{"formula": "Hf2 In1 Mg1", "sg": "Fm3̄m", "xc": "GGA-PBEsol", "lowest Γ-point phonon frequency excluding acoustic modes (imaginary reported as negative) [1/cm]": 100.0}
{"formula": "In2 Ni3 Pd3 Sn4", "sg": "Imm2", "xc": "optB88-vdW", "calculated band gap [eV]": 0.00}
{"formula": "Ag1 Co1 Ir1 Ni1", "sg": "Pmm2", "case": "uniaxially strained by +1% along [010], zero transverse strain", "xc": "r²SCAN", "average distance from each atom to its closest neighbor [angstrom]": 2.553, "d_min(Ni–first shell) [angstrom]": 2.467, "d_max from Ni to its first coordination shell [angstrom]": 3.051}
{"formula": "Fe2 I1 Li1 O6", "sg": "R3", "xc": "MVS", "magnetic moment [Bohr magnetons per atom]": 0.00}